Simulation summary

gaseous CMe, name: methylcarbon / ωB97M-V//ωB97X-D3(BJ) / multiplicity of the most stable spin state: 2
gaseous ZrO, name: zirconium monoxide / ωB97M-V//ωB97X-D3(BJ) (remark: a ground state's spin is unsure; spin-contaminated) / multiplicity of the most stable spin state: 1
gaseous Ir(CO)(PH3)⁺, cation of: carbonyl(phosphine)iridium / ωB97M-V//ωB97X-D3(BJ) / multiplicity of the most stable spin state: 1
gaseous Si(NMe2)3 / ωB97M-V//PBE0-D3(BJ) / multiplicity (2S + 1) of the ground state: 2
gaseous AlH(NHtBu)⁺, cation of: (tert-butylamido)hydridoaluminium / ωB97M-V//ωB97X-D3(BJ) / multiplicity of the most stable spin state: 1
gaseous BCl(NH3), name: amminechloroboron / ωB97M-V//ωB97X-D3(BJ) / multiplicity of the most stable spin state: 1
gaseous MoO(NMe2)⁻, anion of: (dimethylamido)oxomolybdenum / ωB97M-V//ωB97X-D3(BJ) / multiplicity of the most stable spin state: 3
gaseous Al(PH3)⁻, anion of: (phosphine)aluminium / ωB97M-V//ωB97X-D3(BJ) / multiplicity of the most stable spin state: 3
gaseous Ir(CH3O)Cl2 / ωB97M-V//ωB97X-D3(BJ) (remark: a ground state's spin is unsure) / lowest-energy spin multiplicity: 1
gaseous ZrF⁻, anion of: zirconium monofluoride / ωB97M-V//ωB97X-D3(BJ) / multiplicity of the most stable spin state: 3
gaseous TaF⁻, anion of: tantalum monofluoride / ωB97M-V//ωB97X-D3(BJ) / multiplicity of the most stable spin state: 4
gaseous Ge2⁺, cation of: digermanium / ωB97M-V//ωB97X-D3(BJ) / multiplicity of the most stable spin state: 4